Calculated properties

Crystal & Case & Method & Remark & Result \\
\hline
organosilicate glass (SiCOH) with CH3/Si = 2/3 (Si27C18O45H54 model) & reaction Si-CH3 + NH3 → Si-NH2 + CH4 of one molecule with one Si-CH3 bond, a single 1.83 Å bond, picked for its low product energy, between the attacked Si (bound to 3 O, 1 C) and the leaving C (bound to 3 H, 1 Si, angles to the bond 110°, 111°, 113°) & transition-state theory on r2SCAN+rVV10 & not checked against measurements; the glass is a bond-switching model; no tunnelling or back reaction & log₁₀ A (pre-exponential factor A in s⁻¹, with zero-point correction, 900 °C) 11.8 \\
bridged organosilica glass (SiCOH) with 25% CH2 and 75% O bridges (simulated as Si32C16O48H32) & reaction Si-C + NH3 → Si-NH2 + H-C of one molecule with one Si-C bond, one typical bond, r = 1.87 Å, θ(Si–C–X) = 108°/108°/120°, nearest neighbors of attacked Si: 2 O and 2 C, of leaving C: 2 H and 2 Si & transition-state theory on r2SCAN+rVV10 & not checked against measurements; the glass is a bond-switching model; no tunnelling or back reaction & log₁₀ A (pre-exponential factor A in s⁻¹, with zero-point correction, 25 °C) 13.9; lg k at 400 °C (rate constant k in s⁻¹, reactant molecule already beside the bond) -6.6; log10(r/s⁻¹) for the per-bond rate r at 400 °C and an equilibrium gas pressure of 1 bar -11.8; log₁₀ A (pre-exponential factor A in s⁻¹, with zero-point correction, 400 °C) 12.8; lg k at 900 °C (rate constant k in s⁻¹, reactant molecule already beside the bond) 1.3; log10(r/s⁻¹) for the per-bond rate r at 900 °C and an equilibrium gas pressure of 1 bar -4.2 \\
hydrogenated amorphous silicon carbonitride (SiCN:H) with 39% H (modelled as Si36N22C28H54) & reaction Si-H + CH3OH → Si-OCH3 + H2 of one molecule with one Si-H bond, at one 1.49 Å bond picked as typical, with the attacked Si bonded to 2 H and 2 C, and the leaving H to 1 Si & transition-state theory on r2SCAN+rVV10 & not checked against measurements; the glass is a bond-switching model; no tunnelling or back reaction & log₁₀ A (pre-exponential factor A in s⁻¹, with zero-point correction, 25 °C) 13.9; lg k at 400 °C (rate constant k in s⁻¹, reactant molecule already beside the bond) -1.0; log10(r/s⁻¹) for the per-bond rate r at 400 °C and an equilibrium gas pressure of 1 bar -5.1; log₁₀ A (pre-exponential factor A in s⁻¹, with zero-point correction, 400 °C) 12.8; lg k at 900 °C (rate constant k in s⁻¹, reactant molecule already beside the bond) 4.5; log10(r/s⁻¹) for the per-bond rate r at 900 °C and an equilibrium gas pressure of 1 bar -0.9 \\
hydrogenated a-SiC containing 42 atom % H (Si40C44H60 supercell) & reaction Si-CH3 + H2 → Si-H + CH4 of one molecule with one Si-CH3 bond, at one 1.88 Å bond picked for a low transition state and for a low product, with the attacked Si bonded to 2 C and 2 Si, and the leaving C to 3 H and 1 Si at angles of 108°, 109° and 114° to the bond & transition-state theory on r2SCAN+rVV10 & not checked against measurements; the glass is a bond-switching model; other bonds change too; no tunnelling or back reaction & log₁₀ A (pre-exponential factor A in s⁻¹, with zero-point correction, 900 °C) 12.5 \\